Simulation summary

fct CoPt (ferromagnetic (001) planes stacked antiferromagnetically) was studied in LDA (remark: doubtful: it includes the strain energy of another functional's geometry), where its energy difference ΔE relative to the calculation started from ferromagnetic (FM) order equals 20.67 meV per Co atom.
CdCoF4 [Cmmm] (ferromagnetic (110) planes stacked antiferromagnetically) was studied in PBEsol+U (remark: doubtful: it includes the strain energy of another functional's geometry), where its energy difference ΔE relative to the calculation started from ferromagnetic (FM) order equals -1.31 meV per Co atom.
Within WC, antiperovskite Co3SnC [Pm-3m] (nonmagnetic calculation) (remark: doubtful: it includes the strain energy of another functional's geometry) is found to have an energy difference ΔE relative to the calculation started from ferromagnetic (FM) order of 10.46 meV per Co atom.
Co3Pd [C2/m] (nonmagnetic calculation) was studied in r²SCAN (remark: doubtful: it includes the strain energy of another functional's geometry), where its energy difference ΔE relative to the calculation started from ferromagnetic (FM) order equals 619.5 meV per Co atom.